Simulation summary

According to LDA, HfO₂ (polar orthorhombic, Pca2_1) co-doped with Al on 12.5% and Ge on 6.25% of cation sites, with charge-compensating vacancies on 3.12% of the O sublattice (stress-free, one quasi-random Hf26Al4Ge2O62 cell, single domain, axis 1 the long one and 3 along the polarization as counted from fluorite) (remark: not checked against measurements; the polar phase is strongly distorted) has a piezoelectric constant e33 of -0.85 C/m², a piezoelectric constant e31 of -0.48 C/m², a piezoelectric constant e32 of -0.91 C/m², a piezoelectric constant e15 of 0.05 C/m² and a piezoelectric constant e24 of 0.69 C/m².

At the PBEsol level, random substitution of scandium by aluminum in Al₃Sc (scandium trialuminide) (Pm3̄m, #221) (5.8 per 100 lattice sites, or 23% of the Sc sites) shows a density of 2.99 g/cm³ and a volume change from the perfect crystal with as many sites (uncertain by 0.5 points or more) of -0.3 %.

At the r2SCAN+rVV10 level, a cluster of 2 Ru atoms on Si(111) with each top Si atom bonded to one CH₃ (lowest form found, unreacted with the surface) (remark: this method missed its lab check; may include a change of the surface itself; an atom lies within the surface; includes the cost of raising sunken adatoms to the surface; a much lower form may have been missed; rests on an intact structure that is metastable against reacting with the surface) shows a binding energy per atom against isolated adatoms (positive if bound) of -3.16 eV and an energy to detach one atom as an isolated adatom of -6.32 eV.

According to rev-vdW-DF2, CHC(C)O* dissociation into CCO* and CH* on O-precovered Rh(211) (16.9 O/nm²) (1.07 nm² cell) (remark: this method missed its lab check on clean surfaces' barriers; the layer has a lower arrangement that the search missed; the surface itself rearranges; the layer rearranges into a higher form than its reference, and a lower one may exist; may include a further rebuilding of the surface; the layer is metastable) has an energy of the transition state less that on the clean surface, both relative to the gas of 2.04 eV.

At the HSE06 on r2SCAN geometries level, an O atom (bonded to 1 In, 1 Ga and 2 Zn; 3.12 Å from the defect) at an O vacancy holding one H (charge +1; as H on metal; the missing O was bonded to 3 In; nearest metals In at 2.0 Å, In at 2.1 Å, In at 2.3 Å, Zn at 3.1 Å and In at 3.1 Å) in amorphous InGaZnO4 (remark: such values missed their lab check; a learned potential made the glass) shows a quadrupole coupling C_Q of ¹⁷O of 2.35 MHz.

At the r2SCAN+rVV10 level, one H2O molecule in a-Y₂O₃ (at one cell's lowest site, centred 2.21 Å from the nearest atom of the undisturbed glass, closest contact H to O 1.43 Å) (remark: not checked against measurements; a learned potential made the glass; for the intact gas, which may also react with the glass) shows a solution energy (from the free gas, negative if bound) of -1.14 eV and a zero-point correction to the solution energy of 0.07 eV.

According to r2SCAN+rVV10, an unsupported 3-cation-layer HfO₂ (101) slab cleaved from the tetragonal P42/nmc phase (indexed on a 3.6 × 3.6 × 5.2 Å cell, with 4 × (O replaced by 2 F) on each face per 45 Å² cell) (remark: not checked against measurements; it may have no barrier to the lower form; only metastable) has a spacing between cation layers 1 and 2 (counted from the surface, mean of both faces) of 2.958 Å.

At the rev-vdW-DF2 on r2SCAN+rVV10 geometries level, K/1H-WS₂ free-standing monolayer with two adjacent top-face S monovacancies (one K atom) (remark: not checked against measurements) shows a barrier to pass through the sheet from where it lands (from above) of 9.69 eV and a barrier to pass through the sheet from where it lands (from below) of 9.81 eV.

At the RPBE//rev-vdW-DF2 level, the reaction NH2* + O* → NH* + OH* on Ni/Si-terminated NiSi(010) (axes b < a < c) shows an activation barrier from the separately adsorbed reactants of 0.98 eV.

At the r2SCAN level, a Zn atom (bonded to 4 O at 1.94 to 2.00 Å) in In-Zn-O in the amorphous phase (In:Zn at. ratio 1:3) (defect-free, quenched sample 3) (remark: such values missed their lab check; a learned potential made the glass) shows a quadrupole coupling C_Q of ⁶⁷Zn of 17.0 MHz and a field-gradient asymmetry η of 0.26.

At the HSE06 level, B2 ruthenium monosilicide (r2SCAN structure) shows a ballistic conductance per area (across the (001) plane) of 0.435 ×10¹⁵ S/m², a ballistic conductance per area (across the (110) plane) of 0.436 ×10¹⁵ S/m² and a ballistic conductance per area (across the (111) plane) of 0.440 ×10¹⁵ S/m².

According to rev-vdW-DF2//r2SCAN+rVV10, (1,3-cyclohexadiene)(p-cymene)ruthenium adsorbed on a full inhibitor layer of acetylacetone (enol) (bound by Hacac → C5H7O2* + ½ H2; 2.5 per nm²) on clean ruthenium (0001) surface (1.57 nm² cell) (remark: not checked against measurements) has a molecular adsorption energy (negative if bound) of -0.89 eV.

According to r2SCAN+rVV10, the reaction C2H5S* → C2H4 + SH* at a full inhibitor layer of ethanethiol (bound by EtSH → C2H5S* + ½ H2; 6.1 per nm²) on clean copper (111) surface (1.48 nm² cell) has a length of the new H-S bond in the product of 1.36 Å.

At the scalar-relativistic MP2 level, the isolated neutral Na–Mo diatomic system (lowest electronic state found, head-on collision, by centre-of-mass energy) (remark: not checked against measurements; less sure, as one determinant describes the pair poorly) shows a distance of closest approach (at 1 eV) of 2.161 Å and a distance of closest approach (at 3 eV) of 1.901 Å.

At the LAK on r2SCAN geometries level, an O atom (bonded to 1 Ga and 3 Zn; 3.40 Å from the defect) at an O vacancy (charge 0; the missing O was bonded to 2 In and 2 Zn; nearest metals Zn at 1.7 Å, In at 2.2 Å, In at 2.6 Å, Zn at 3.0 Å and Ga at 3.1 Å) in amorphous mixed oxide of indium, gallium and zinc in the atomic proportions 1:1:2 (remark: such values missed their lab check; a learned potential made the glass) shows a quadrupole coupling C_Q of ¹⁷O of 3.45 MHz.

At the scalar-relativistic Hartree-Fock level, the isolated neutral Ru–In diatomic system (lowest electronic state found, relative to the separate atoms) (remark: not checked against measurements) shows an interaction energy (2.4 Å apart) of 0.427 eV.

According to ωB97X-D3(BJ), gaseous TiCl2(NEt2) (name: dichloro(diethylamido)titanium) has a Ti-Cl distance (center to ligand) of 2.235 Å, a Ti-N distance of 1.852 Å, a Cl-Ti-Cl angle of 123 degrees and a Cl-Ti-N angle of 118 degrees.

At the r2SCAN on HSE06 geometries level, the Al_Si–Al_Si center in quartz (silica) (P3₂21, #154) (charge -1, spin 1/2, about C1 symmetry, nucleus: O with 1 Si at 1.58 Å and 1 Al at 1.71 Å, 2.67 Å from the atom with the most spin) shows a quadrupole coupling eQVzz/h of ¹⁷O of -3.03 MHz and a net spin on the atom (in its Voronoi cell) of 0.066 electrons.

According to r2SCAN, CaAgBi (P6₃/mmc, #194) (r2SCAN structure) (remark: without dispersion, so weakly bound layers or chains may lie too far apart; its Fermi surface is small, so slight doping could change this greatly) has a mean Fermi velocity of 4.02 ×10⁵ m/s.

According to PBEsol, a W monomer on bare InP(110) (remark: the same calculation in r2SCAN+rVV10 missed its lab check on barriers; the adatom is metastable, as it's lower once it enters or rearranges the surface; it may sink or react before it hops; it lies within the top layers, so is no ordinary adatom; assumes that the spin changes freely along the path) has a hopping diffusion barrier in the easiest direction of 1.492 eV.

At the ωB97X-D3(BJ) level, gaseous SiF3(NHMe)⁻ (doublet, anion of: trifluoro(methylamino)silane) (remark: the ion is at best metastable) shows a highest Hirshfeld spin population on one F atom of 0.10 and a Hirshfeld spin population on the methylamido ligand of 0.05.

At the rev-vdW-DF2//r2SCAN+rVV10 level, the reaction Mo(CO)6 → Mo(CO)5* + CO at a full inhibitor layer of pivalic acid (bound by tBuCOOH + OH* → C5H9O2* + H2O; 3.6 per nm²), less one molecule per cell, on amorphous Al2O3 with 7.2 OH per nm² (1.11 nm² cell) (remark: not checked against measurements; one patch of a glass that a learned potential made; the slab has a lower form) shows a transition-state energy (relative to the separated reactants) of 1.67 eV, an activation barrier (from the adsorbed state) of 2.12 eV, a reaction energy (from the separated reactants to the adsorbed products) of 1.61 eV and a reaction energy (from the separated reactants to the separated products) of 1.39 eV.

At the PBEsol on r2SCAN geometries level, the Ti_W defect in W₂C (ditungsten carbide) (P3̄1m, #162) (remark: not checked against measurements) shows a solution energy (against bulk Ti and bulk W) of -1.84 eV.

At the r2SCAN+rVV10 level, a gain peak (mostly the antisymmetric stretch of H bonded to two Si) in the infrared difference spectrum (after less before, reacting groups only, field normal to the surface, 20 cm-1 line width) of the step H* + H* → H2(g) (with both atoms from the first of two neighbouring top atoms that aren't dimerised (SiH-H and SiH-H); each site atom also has an outer H) on H-covered Ge(001)-2×1, with its top layer of Si (2.6 nm² cell) (remark: not checked against measurements; this method's intensities are noisy on Si and Ge, and weak ones by twofold or more; the product may have lower forms) shows an infrared intensity gained (per cell, as that of one line of the same height) of 1.9 km/mol.

At the HSE06 on r2SCAN+rVV10 geometries level, single-layer SnS with the SnS structure (relaxed from a polar start) (remark: not checked against measurements) shows a calculated band gap of 2.2 eV.

According to LAK on r2SCAN geometries, an O atom (bonded to 2 In and 2 Zn; 3.01 Å from the defect) at an O vacancy holding one H (charge -1; as H on metal; the missing O was bonded to 1 In and 3 Zn; nearest metals Zn at 1.6 Å, Zn at 1.8 Å, In at 2.0 Å, Zn at 2.2 Å and Zn at 3.1 Å) in amorphous In-Ga-Zn oxide (In:Ga:Zn = 5:1:6) (remark: such values missed their lab check; a learned potential made the glass; it may ionize in a larger cell; metals trap two of the electrons, and in HSE06 such forms are almost never as stable as charge +1) has a quadrupole coupling C_Q of ¹⁷O of 1.93 MHz.

At the scalar-relativistic r2SCAN level, the isolated neutral Al–Sc diatomic system (lowest electronic state found, positive if the Sc end is positive) shows a dipole moment (0.15 Å apart) of -1.76 D, a dipole moment (0.2 Å apart) of -1.68 D, a dipole moment (0.25 Å apart) of -1.57 D, a dipole moment (0.3 Å apart) of 5.01 D, a dipole moment (0.35 Å apart) of 1.67 D and a dipole moment (0.4 Å apart) of 1.96 D.

At the ωB97M-V/C-PCM//B3LYP-D4 level, the cleavage of the Si–O bond by H₂SO₄ in water for the Si(OH)F₂-OSiH₃ cluster model of SiO₂ (3 further explicit waters, etchant at 1 mol/L, its parts already together, associative path) (remark: this method missed its lab check) shows a Gibbs energy barrier at 25 °C (largest rise from the reactants or any minimum reached first) of 70.0 kJ/mol and a log10 of the Eyring rate per bond in s⁻¹ (25 °C, 1 mol/L of preassociated etchant) of 0.5.

At the r2SCAN-D4//ωB97X-D3(BJ) level, the gas-phase dissociative ionization e⁻ + Sn(O)Me → SnMe⁺ + O + 2 e⁻ (remark: not checked against measurements) shows a thermochemical threshold energy at 0 K of 10.82 eV.

According to r2SCAN+rVV10//rev-vdW-DF2, the reaction IrH* + H* → Ir* + H₂* on Ir(111) (remark: this method puts whole depositions too far uphill) has a reaction energy (each species adsorbed separately) of 1.26 eV.

According to rev-vdW-DF2//r2SCAN+rVV10, the reaction [C4H10O3Si]H* + MoO2Cl2 → [C4H10O3Si]MoO2Cl* + HCl at a full inhibitor layer of butyltrihydroxysilane (bound by Si(nBu)(OH)3 + NH2* → SiC4H11O3* + NH3; 3.4 per nm²), less one molecule per cell, on amorphous Si₃N₄ surface with 4.3 NH₂ nm⁻² and 4.3 NH nm⁻² (1.16 nm² cell) (remark: not checked against measurements; its edge-sharing tetrahedra may be unusually reactive; one patch of a glass that a learned potential made; the reference layer relaxed to a lower form; the slab has a lower form) has a transition-state energy (relative to the separated reactants) of -0.07 eV, an activation barrier (from the adsorbed state) of 1.02 eV, a reaction energy (from the separated reactants to the adsorbed products) of -0.24 eV and a reaction energy (from the separated reactants to the separated products) of -0.25 eV.

At the PBE0-D3(BJ)//ωB97X-D3(BJ) level, the gas-phase dissociative electron attachment e⁻ + BMe2(iPr) → BMe(iPr)⁻ + CH3 (remark: not checked against measurements) shows a thermochemical threshold energy at 0 K of 4.31 eV.